Calculated properties

Crystal; Symmetry; Case; Functional; Remark; Result
C2 Co1 Y1; Amm2, #38; r2SCAN-optimized geometry with lattice parameters a < b < c; LAK + Boltzmann transport with a constant mean free path; not checked against measurements; "transverse orbital magnetoresistance Δρ/ρ (averaged over three axes, with field times mean free path at 100 T nm) 1.2 %; transverse orbital magnetoresistance Δρ/ρ (averaged over three axes, with field times mean free path at 1000 T nm) 36 %; longitudinal orbital magnetoresistance Δρ/ρ (averaged over three axes, with field times mean free path at 100 T nm) 0.51 %; longitudinal orbital magnetoresistance Δρ/ρ (averaged over three axes, with field times mean free path at 1000 T nm) 12 %"
gaseous (CH3)2CCHCCH2; -; -; ωB97M-V//ωB97X-D3(BJ); not checked against measurements; adiabatic electron affinity 0.54 eV
Ir3 Si1; I4/mcm, #140; r2SCAN-optimized geometry; PBEsol + Boltzmann transport with a constant mean free path; not checked against measurements; "transverse orbital magnetoresistance Δρ/ρ (averaged over three axes, with field times mean free path at 100 T nm) 2.1 %; transverse orbital magnetoresistance Δρ/ρ (averaged over three axes, with field times mean free path at 1000 T nm) 51 %; longitudinal orbital magnetoresistance Δρ/ρ (averaged over three axes, with field times mean free path at 100 T nm) 0.81 %; longitudinal orbital magnetoresistance Δρ/ρ (averaged over three axes, with field times mean free path at 1000 T nm) 18 %"
monoclinic P21/c ZrO2 with 18.8% cation-site Bi doping and 4.69% of O sites vacant for charge compensation; -; σ = 0, single SQS configuration, Zr26Bi6O61; HSE06 on r²SCAN+rVV10 geometries; "not checked against measurements; a more distorted form of the stress-free polar phase is lower"; "highest filled level relative to the polar Pca21 phase's (aligned at the anions) 0.20 eV; lowest empty level relative to the polar Pca21 phase's (aligned at the anions) -0.19 eV"
H2O/2OH defect from one additional water molecule in reduced-density a-InGaZnO4 (5.24 g/cm³); -; at a site beside a void where it rests at charge 0 as two hydroxyls, with O bonded to Zn at 2.11 Å, In at 2.19 Å, Zn at 2.23 Å, and O bonded to Zn at 1.95 Å, Zn at 1.95 Å, Fermi level at the conduction band minimum, against water vapour; HSE06; "a learned potential made the glass; not checked against measurements, and a related check on crystals missed; without dispersion; one site in one model"; formation energy (charge 0) -0.99 eV
bare NiSi(010), in the setting Pnma, whose b is the shortest axis; -; -; r²SCAN ΔSCF on r²SCAN+rVV10 geometries; "its lab check passed, but had no case like this; the thin slab distorts; the surface is metastable, as it has a lower form; its calibration, in a metal, may not carry over"; core-level Ni 2p3/2 binding energy (interior line, in the bulk, from the Fermi level, calibrated to one measured line) 853.74 eV
amorphous SiO2 surface bearing 4.1 OH groups per nm²; -; "reaction O-H* + HfCp(NMe2)3 → O-Hf(C5H5)(NMe2)2* + HNMe2 (HfCp(NMe2)3 = (cyclopentadienyl)tris(dimethylamido)hafnium) at a full inhibitor layer of benzotriazole (bound by benzotriazole + OH* → C6H4N3* + H2O; 2.1 per nm²), less one molecule per cell,, supercell area of 1.45 nm²"; r²SCAN+rVV10; "not checked against measurements; from a constrained structure, not a true saddle; one patch of a glass that a learned potential made; the reference layer relaxed to a lower form; the slab has a lower form"; "transition-state energy (relative to the separated reactants) -1.01 eV; shift of the transition-state energy by the inhibitor (inhibited less uninhibited surface, each at its best site) 0.58 eV"
oxygen vacancy near the interface between a HfO2/SiO2 stack and Si0.75Ge0.25(001) strained to the silicon lattice; -; 1.2 Å into the amorphous SiO2 from interface 1, the upper (001) face of Si0.75Ge0.25 against SiO2, total charge 0, reaction: Si-Si + H2 → Si-H + H-Si; RPBE; "one path at one site in one model; not checked against measurements"; "forward barrier 2.19 eV; reverse barrier 2.52 eV; reaction energy (final less initial state) -0.33 eV"
the reaction NH3* + F* → NH2* + HF* on Al-terminated RuAl(100); -; -; harmonic transition-state theory on r²SCAN+rVV10//rev-vdW-DF2; the same calculation in rev-vdW-DF2 missed its lab check on barriers; log10 of the backward rate constant in s⁻¹ (300 °C, per site at unit coverages) 10.4
(110) boundary between ferroelectric domains with polarizations 180° apart in tetragonal KNbO3; -; εxx = εyy = -2%, polar axis along z; LDA on r²SCAN+rVV10 geometries; not checked against measurements; wall energy 30.5 mJ/m²
dissociative electron attachment to gas-phase PdS producing Pd⁻ and S; -; -; PBE0-D3(BJ)//ωB97X-D3(BJ); not checked against measurements; thermochemical threshold energy at 0 K 2.18 eV
4H-silicon carbide; -; carbon–silicon divacancy (V_C–V_Si), 4H polytype, charge 0, spin 1, on the hexagonal site of Si and the quasi-cubic site of C, about Cs symmetry, nucleus: C with 4 Si at 1.88 to 1.91 Å, 2.97 Å from the atom with the most spin, mean of 2 alike; r²SCAN on HSE06 geometries; the ground state is unsure; net spin on the atom (in its Voronoi cell) 0.029 electrons